DFT results

1. AuCu3-type YIn3: GGA-PBEsol N(E) within ~0.2 eV of EF 0.477 states/eV per atom, GH 31.14 GPa, modulus of elasticity (Hill average) 80.43 GPa, C11 102.7 GPa, C12 45.07 GPa, C44 32.81 GPa
2. Al2PAs [R3m]: SevenNet-l3i5 (machine-learned potential) GH 36.16 GPa, modulus of elasticity (Hill average) 93.69 GPa, C11 133.7 GPa, C12 53.69 GPa, C13 42.53 GPa, C33 142.9 GPa